Calculated properties

formula  space group  method  reflectance (450 nm) [%]  reflectance (550 nm) [%]  reflectance (633 nm) [%]  reflectance (650 nm) [%]
hexagonal Y3Mg3CuAuGa  P-6  DFT-r2SCAN  57  66  62  61
tetragonal La2RhIr3Si4  P-4m2  DFT-r2SCAN  42  43  44  44